{"formula": "stannite CuZn2GaSe4", "sg": "I-42m", "xc": "HISS", "calculated electronic band gap at the HISS level [eV]": 2.33, "calculated difference between the lowest direct and fundamental band gaps (E_dir − Eg) in HISS [eV]": 0.00}